First-principles data

CuGa$_{3}$P$_{2}$Se$_{2}$ (#115) by r2SCAN -> net spin moment 0.0 Bohr magnetons per atom
MgCrO4 (Cmcm) by r2SCAN+rVV10 -> E$_{form}$ -2.3 eV per atom; vs measured: MgCrO4 (phase not stated): formation enthalpy = -321.1 kcal/mol (298 K)
P41212 SiO2(001) on Fm-3m NaI(100) by r2SCAN+rVV10 -> work of separation 0.0480 J m⁻², d$_{min}$ (film–substrate) 2.14 Å, interface dipole potential 0.576 eV
P4/mmm CoPt(001) on top of R-3m MgAl$_{2}$Se$_{4}$(0001), lattice match 2 by r2SCAN+rVV10 -> d$_{min}$ (film–substrate) 2.38 Å, interface dipole potential 0.623 eV
I-4 Ni$_{3}$P(110) on top of R-3m Sb(0001) by r2SCAN+rVV10 -> work of separation 1.21 J m⁻², d$_{min}$ (film–substrate) 2.49 Å, ΔΦ (film relative to the substrate) 0.625 eV
P6$_{3}$/mmc Zr$_{3}$Al$_{3}$C$_{5}$(0001) on top of F-43m BP(111)B by r2SCAN+rVV10 -> d$_{min}$ (film–substrate) 2.39 Å, interface dipole potential -1.49 eV
Fm-3m Mg2Sn(111) on P3221 SiO2(01-11), fit 4 by r2SCAN+rVV10 -> work of separation 0.973 J m⁻², d$_{min}$ (film–substrate) 1.88 Å, interface dipole potential -0.635 eV
I4$_{1}$md TaAs(103) on top of R-3m Sb$_{2}$Te$_{3}$(0001) by r2SCAN+rVV10 -> d$_{min}$ (film–substrate) 2.99 Å, interface dipole potential 0.418 eV